Computed values

HSE06 hybrid DFT predicts that Ba4RhAsBrCl in P2/m (+2% uniaxial strain along [010]) has a computed band gap of 1.2 eV.
HSE06 hybrid DFT predicts that PbCdS₂ in No. 166 has a computed direct band gap of 1.763 eV.
HSE06 hybrid DFT gives BSi2As in I-42d a computed band gap of 0.6 eV.
optB88-vdW gives BaGe₂Sn₃ in No. 191 a formation energy of -0.2 eV atom⁻¹.
vdW-DF-C09 predicts that α-tetraphosphorus pentasulfide (remark: doubtful: it includes the strain energy of another functional's geometry) has a formation energy of -0.3 eV atom⁻¹. In the lab, it shows a formation enthalpy of -72.8 kcal/mol (298 K).
BLYP+D3(BJ) gives AlGaSeS in No. 6 an orientationally averaged electronic relative permittivity εr,∞ of 6.625 and a n_avg (long-wavelength limit, mean over directions) of 2.574.
PBEsol+SOC gives MoCo3 in Pm-3m a density of states within about 0.4 eV of the Fermi energy of 0.988 states/eV per atom, a highest spin magnetic moment among all atomic sites of 0.230 Bohr magnetons and a magnitude of the largest atomic orbital magnetic moment of 0.008 Bohr magnetons.
HISS+SOC predicts that Cd₄ZnS₃Te₂ in No. 160 has an electron effective mass m* of 0.15 mₑ.
r2SCAN+D3(BJ)-ATM predicts that CaZn₃Te₄ in No. 6 (remark: without LO-TO splitting) has a highest optical phonon frequency at Γ of 232 cm⁻¹.
PBEsol+SOC gives InHI in No. 71 (remark: doubtful: it includes the strain energy of another functional's geometry) a formation energy of -0.3 eV atom⁻¹.
DFT (PBEsol) gives 6H-SiC in P63mc (+1% biaxial strain in the (10-10) plane, other dimensions held) an elastic strain energy of 3.655 meV per atom and an average of the two in-plane principal stresses (tension taken as positive) of 5.551 GPa.
PET-OMAD-S (machine-learned potential) predicts that Al₃Ga₂PAs₄ in No. 44 (at 1 GPa) (remark: without LO-TO splitting) has a highest optical phonon frequency at Γ of 419 cm⁻¹.
r2SCAN meta-GGA predicts that ScIn₂Ga₂N₅ in No. 160 has an electron effective mass m* of 0.17 mₑ.
HSE06 hybrid DFT gives RuNi₃Si₈ in No. 221 (+1.6% (001) biaxial strain) a computed band gap of 0.0 eV.
WC gives TaMo5 in P2/m (+2% uniaxial strain along [100], other dimensions held) a density of states within about 0.2 eV of the Fermi energy of 0.516 states/eV per atom, an elastic strain energy of 8.030 meV per atom and a σ_uniaxial (tensile > 0) of 7.845 GPa.
optB88-vdW gives Ba₂SbZnN in No. 123 a cell volume per atom of 29 Å³ per atom.
rVV10 predicts that alpha-oxygen (at 6 GPa) has a highest spin magnetic moment among all atomic sites of 0.646 Bohr magnetons.
DFT (PBEsol) gives TiTaNb2C2 in P3m1 a frequency of the lowest Γ-point optical mode (negative values denote imaginary frequencies) of -46.42 cm⁻¹.
PET-OMAD-S (machine-learned potential) predicts that CaGaAlS₄ in No. 125 has a B0 of 40 GPa.
TASK gives MgAl₂GeO₆ in No. 146 an electron effective mass m* of 0.51 mₑ.
DFT (PBEsol) predicts that TiTaNb in I4mm has a ρλ figure of merit for basal-plane transport of 4.377 10⁻¹⁶ Ω m² and a ρ0λ along c of 6.857 10⁻¹⁶ Ω m².
r2SCAN meta-GGA gives MgCd3Pd6Si2 in R3m (remark: doubtful: the cell and its end members may not have kept one structure) a mixing enthalpy with respect to R-3m Mg₂Pd₃Si and R-3m Cd₂Pd₃Si of -3.668 meV per atom.
DFT (PBEsol) predicts that B₅N₄P in No. 82 (uniaxial strain ε = +0.8% along [001]) has a cell volume per atom of 7 Å³ per atom.
r2SCAN meta-GGA predicts that TaNi₆Cd in No. 123 has a formation energy of -0.1 eV atom⁻¹.